Calculated properties

We ran r2SCAN+D3(BJ)-ATM on CaZnO$_2$ in Pnma, no. 62 and found that its volume is 11.8 Å³/atom. We ran r2SCAN+rVV10 on Au4Cu2ZrPbTe8 in Amm2 and found that its volume is 30.2 Å³/atom. We ran SOGGA on the (100) facet of Co$_2$Ni$_3$Cu$_2$ in I4mm, no. 107 (6.1 Å film) and found that its density of states within about 0.2 eV of the Fermi level is 1.042 states/eV per atom, its spin polarisation near the Fermi level is -65.45 % and its largest spin moment on one atom is 1.895 μB. When bismuth replacing selenium in PbB$_2$Se$_4$ in I422, no. 97 (1 in 16) is calculated with r2SCAN+rVV10, the net spin moment of the cell is 1 μB and the largest spin moment on one atom is 0.168 μB. When the (010) surface of Sc2Te3 in C2/c (18.3 Å film) is calculated with HSE, the electron affinity is 4.30 eV. When Hg substituting for Al in CrAlF6 in P-31c (1 in 6) is calculated with r²SCAN (remark: doubtful), the substitution energy is 10.61 eV. When a neutral missing barium atom in Ba$_2$Ag$_4$Bi$_3$Sb in P$\bar{4}$m2, no. 115 (30-atom cell) is calculated with r²SCAN, the mean outward shift of the defect site's first shell of neighbours is -0.012 Å and the largest shift of a host atom is 0.059 Å. When Ti$_2$Nb$_3$N$_5$ in C2/m, no. 12 is calculated with r²SCAN, the lattice constant a is 9.657 Å, the lattice constant b is 4.327 Å, the lattice constant c is 6.881 Å, the density is 7.204 g/cm³, the mean distance to the nearest neighbour is 2.133 Å and the β of the conventional cell is 134.6 °.